Computed values

According to vdW-DF3-opt1, a (100)-oriented surface of hafnium titanium bismuth antimonide (Hf₂Ti₂BiSb) in I4mm, #107 (film 7.9 angstroms in thickness) has a computed band gap of 0.00 eV.

At the DFT (PBEsol) level, lanthanum scandium aluminum oxide (La₂ScAlO₆) in R3̄, #148 (remark: doubtful) shows a mean electron mass of 2.36 m_e.

According to mBEEF, a neutral In vacancy (site 1 of 3) in In5P4As in C2/m (30-atom cell) has a density of states within about 0.4 eV of the Fermi level of 0.509 states/eV per atom.

At the DFT (PBEsol) level, Co substituting for Cu in delafossite CuAlO2 in R-3m (1 in 16) shows a substitution energy of 1.20 eV.

According to PBEsol+D3(BJ), Bi₂Sb₂Te₃(112̄0) in R3̄m, #166 (film 8.7 angstroms in thickness) has an electron affinity of 4.28 eV.

At the r2SCAN+rVV10 level, a (100)-oriented surface of nickel oxide (Ni₅O₈) in C2/m, #12 (film 9.0 angstroms in thickness) (remark: not the ground state) shows an electron affinity of 5.02 eV.

According to r2SCAN meta-GGA, intermetallic Ta₂Mo(100) in C2/m, #12 (film 8.0 angstroms in thickness) has a surface energy of 3.15 J/m2.

At the DFT-LDA level, Ag2PbSnCl6 in R3 (remark: doubtful: it includes the strain energy of another functional's geometry) shows an energy of formation of -0.93 eV/atom.

According to r2SCAN+SOC, intermetallic RhPd₅(101) in P4/mmm, #123 (film 10.6 angstroms in thickness) (remark: doubtful: it includes the strain energy of another functional's geometry) has a surface energy of 1.91 J/m2.

According to DFT-LDA, a neutral O monovacancy (VO) (site 1 of 4) in magnesium cadmium zinc oxide (MgCd₃Zn₂O₆) in R3, #146 (supercell of 24 atoms) has a computed widest gap near the Fermi level of 0.636 eV and a computed gap between filled and empty levels of 0.636 eV.

At the r2SCAN meta-GGA level, Ti₁₁SbAl₄C₈ in P6̄m2, #187 (mid pair) shows a density of states within about 0.4 eV of the Fermi level of 0.338 states/eV per atom and an interaction energy of the pair (negative for attraction) of 0.233 eV.

At the HSE06 hybrid DFT level, a (100)-oriented surface of lanthanum rhodium palladium phosphide (LaRhPdP₂) in P4/nmm, #129 (film 6.3 angstroms in thickness) shows a work function of 3.95 eV.

At the r2SCAN meta-GGA level, Sc-site Mo (MoSc) (14-fold site) in scandium oxide (Sc₄O) in C2/c, #15 (1/24 substitution) shows a density of states within about 0.4 eV of the Fermi level of 0.740 states/eV per atom, a spin polarisation near the Fermi level of -25.07 %, a net spin moment of the cell of 12.28 μB and a largest spin moment on one atom of 0.511 μB.

According to HSE06 hybrid DFT, Ge-site Si (SiGe) in barium gallium germanide (BaGaGe) in P6₃/mmc, #194 (Si doping level: 6.25%) has a density of states within about 0.4 eV of the Fermi level of 0.370 states/eV per atom.

According to DFT (PBEsol), the (10-10) surface of UOs2 in P63/mmc (4.7 Å film) has a work function of 3.82 eV.

According to DFT-LDA, a freestanding sheet of hafnium platinum sulfide (HfPt₃S₈) in C2/m, #12 (1-layer) has an ionization energy of 6.36 eV.

According to EAM (force field), intermetallic Au₃Ag₄(001) in C2/m, #12 (film 12.5 angstroms in thickness) has a surface energy of 0.85 J/m2.

According to r2SCANh, lanthanum zinc platinum oxide (La₂ZnPtO₆) in C2/m, #12 has a computed widest gap near the Fermi level of 3.015 eV and a computed gap between filled and empty levels of 3.015 eV.

At the DFT (PBEsol) level, the (001) surface of NbPtGe in Pnma (7.5 Å film) shows a surface energy of 2.05 J/m2.

At the DFT (PBEsol) level, a neutral W-on-Ta antisite defect (WTa) (site 2 of 3) in intermetallic Ta₅W₃ in P4/mmm, #123 (in the tantalum-rich limit, using a cell of 32 atoms) shows a defect formation energy of 0.09 eV.

According to AM05, Zr-site Y (YZr) in Rb₂ZrCl₄Br₂ in C2/m, #12 (1/4 substitution) (remark: doubtful: the moment doesn't fit the electron count, so bands are partly filled on this k-mesh) has a net spin moment of the cell of 0.795 μB and a largest spin moment on one atom of 0.126 μB.

At the PBEsol+D3 level, potassium gold chloride (KAuCl₂) in P6₃/mmc, #194 shows a computed widest gap near the Fermi level of 3.476 eV and a computed gap between filled and empty levels of 3.476 eV.

At the DFT-LDA level, Ge-site Zn (ZnGe) in β-MoGe₂ in I4/mmm, #139 (1/18 substitution) (remark: doubtful: the average over energy may be far from the value at the Fermi level itself, and can even change the other way) shows a density of states within about 0.4 eV of the Fermi level of 0.327 states/eV per atom.

According to HSEsol, a (010)-oriented surface of scandium indium nitride (Sc₂InN₃) in Pmmn, #59 (film 9.1 angstroms in thickness) has an electron affinity of 2.32 eV.